DFT results

Q: What does optB88-vdW give for As substituting for Sb in Zr6IrSb2 (P-62m) (25% As)?
A: The density of states within about 0.4 eV of the Fermi level is 0.837 states/eV per atom.

Q: What does hybrid DFT (HSE06) give for Ba2P7Br (P2_1/m)?
A: The calculated widest gap near the Fermi level is 2.368 eV and the calculated gap between filled and empty levels is 2.368 eV.

Q: What does DFT (PBEsol) give for Cs2AgCl7 (I4/mmm)?
A: The calculated smallest direct gap is 0.923 eV.

Q: What does DFT (LDA) give for Mo4Ni3 (Cmmm) (remark: doubtful: the cells may be in different spin or electronic states, so their differences needn't come from the stated change)?
A: The density of states within about 0.4 eV of the Fermi level is 1.140 states/eV per atom.

Task: estimate the PBEsol+DMFT result for CoPt3Ni3 (R3m).
Answer: calculated band gap 0.00 eV

Q: What does r2SCAN+D3(BJ)+SOC give for the Mg6Ga2N(111) surface (Fm-3m) (19.8 Å film)?
A: The work function is 3.90 eV.

Q: What does r2SCAN-L give for Sc8Cd3Ag (C2/m) (remark: doubtful: it includes the strain energy of another functional's geometry)?
A: The formation energy is -0.14 eV per atom.

Task: estimate the HSE06+D3 result for NbI3Br (C2/m).
Answer: mean distance from Nb to its 7 nearest neighbours 2.774 Å

Q: What does PBEsol+DMFT give for S substituting for Se in CoSeBr (P-1) (1 in 12)?
A: The largest lasting moment of a d shell in the paramagnet is 0.045 μB and the largest instantaneous moment of a d shell is 1.333 μB.

Task: estimate the SevenNet-0 (machine-learned potential) result for Zn2SnGeAs4 (I-4).
Answer: shear modulus (Hill average) 14.95 GPa, Young's modulus (Hill average) 40.92 GPa, elastic constant C11 65.90 GPa, elastic constant C12 44.96 GPa, elastic constant C13 44.92 GPa and elastic constant C33 66.70 GPa

Task: estimate the DFT (r2SCAN) result for a neutral Ca-on-In antisite in Ca2OsInO6 (P21/c) (40-atom cell, from the pure elements) (remark: not the ground state).
Answer: formation energy -2.44 eV

Q: What does DFT (LDA) give for the (100) surface of YMn2B2 (I4/mmm) (6.9 Å film)?
A: The net magnetic moment is 0.67 μB per atom.

Task: estimate the OFR2 result for Be substituting for N in Ag3NO3Se (R3c) (1 in 4).
Answer: calculated widest gap near the Fermi level 0.966 eV and calculated gap between filled and empty levels 0.000 eV

Q: What does r2SCAN+SOC give for Ba3MgO (Pm-3m)?
A: The density of states within about 0.4 eV of the Fermi level is 0.868 states/eV per atom.

Task: estimate the DFT (PBEsol) result for a neutral Nb vacancy in Nb2CrIr9 (P4/mmm) (48-atom cell).
Answer: density of states within about 0.4 eV of the Fermi level 0.667 states/eV per atom, spin polarisation near the Fermi level 15.76 %, net spin moment of the cell 2.554 μB and largest spin moment on one atom 1.251 μB

Q: What does hybrid DFT (HSE06) give for the FeCo4Ni(11-20) surface (P3m1) (4.9 Å film) (remark: doubtful: the run may have ended in a false, metastable or unconverged electronic or spin state)?
A: The work function is 4.17 eV.

Task: estimate the SevenNet-l3i5 (machine-learned potential) result for PdCu5 (Cmmm).
Answer: formation energy -0.07 eV per atom

Task: estimate the DFT (PBEsol) result for the La2Pd2Sn(101) surface (P4/mbm) (12.2 Å film).
Answer: work function 2.99 eV

Q: What does DFT (r2SCAN) give for Cd4SnS4Se (R3m)?
A: The lattice constant a is 3.936 Å, the lattice constant c is 48.29 Å, the density is 5.963 g/cm³, the mean distance to the nearest neighbour is 2.761 Å and the shortest distance between two atoms is 2.727 Å.

Task: estimate the DFT (r2SCAN) result for Sr4Cd2BiSb3 (Cm).
Answer: calculated band gap 0.83 eV

Task: estimate the DFT (r2SCAN) result for Hf2Ni2BiSb (C2/m) (remark: doubtful: it includes the strain energy of another functional's geometry).
Answer: energy of mixing from HfNiBi and HfNiSb in the Pmma structure -4.912 meV/atom

Q: What does DFT (LDA) give for Mo3VSe7Te (Cm) (remark: doubtful: it includes the strain energy of another functional's geometry)?
A: The formation energy is -0.62 eV per atom.

Q: What does r2SCAN+D3(BJ)-ATM give for BGe5N8 (Cc) (middle pair) (remark: doubtful: the cell, or its vacuum, may be too small for this result)?
A: The interaction energy of the pair (negative for attraction) is -0.784 eV.

Q: What does r2SCAN+D3(BJ) give for a neutral zinc-on-magnesium antisite defect (site 1 of 2) in Mg4CdZnO6 (C2/m) (24-atom cell, from the pure elements)?
A: The formation energy is 2.93 eV.

Q: What does hybrid DFT (HSE06) give for the YSO(110) surface (Cmce) (10.2 Å film)?
A: The electron affinity is 1.96 eV.

Q: What does MS0 give for the MgCdZn3Te5(100) surface (Imm2) (8.8 Å film)?
A: The electron affinity is 3.43 eV.

Task: estimate the hybrid DFT (HSE06) result for a substitutional hafnium impurity at the scandium site in Ra2ScSbO6 (Fm-3m) (1 in 4).
Answer: calculated widest gap near the Fermi level 4.252 eV and calculated gap between filled and empty levels 0.000 eV

Task: estimate the hybrid DFT (HSE06) result for the MgCdZn4O6(100) surface (C2/m) (6.5 Å film).
Answer: electron affinity 3.92 eV

Task: estimate the DFT (r2SCAN) result for the (10-10) surface of Sr2PtSn6 (P-3m1) (11.6 Å film).
Answer: mean distance to the nearest neighbour 2.892 Å, distance between the film's outermost nuclei 9.775 Å and shortest distance between two atoms 2.668 Å

Q: What does hybrid DFT (HSE06) give for Tl substituting for Al (site 1 of 5) in InGa2Al5As8 (Cm) (1 in 10) (remark: doubtful: it includes the strain energy of another functional's geometry)?
A: The substitution energy is 1.54 eV.

Q: What does DFT (r2SCAN) give for a substitutional bismuth impurity at the tantalum site in Cs2TaClBr5 (I4mm) (1 in 4)?
A: The density of states within about 0.4 eV of the Fermi level is 0.619 states/eV per atom.

Q: What does MS-PBEl give for the La4BBrCl4(100) surface (C2/m) (8.6 Å film)?
A: The work function is 2.61 eV.